| Crystal | Case | Functional | Remark | Interaction energy (0.9 Å apart) [eV] | Interaction energy (1 Å apart) [eV] | Interaction energy (1.1 Å apart) [eV] | Interaction energy (1.2 Å apart) [eV] | Interaction energy (1.3 Å apart) [eV] | Interaction energy (1.4 Å apart) [eV] |
|---|---|---|---|---|---|---|---|---|---|
| an isolated pair of neutral Sc and Zr atoms | lowest electronic state found, relative to the separate atoms | scalar-relativistic r2SCAN | not checked against measurements; r2SCAN's free Zr atom has a configuration that isn't the lowest in CCSD(T) | 193.4 | 122.9 | 78.41 | 50.35 | 32.00 | 19.88 |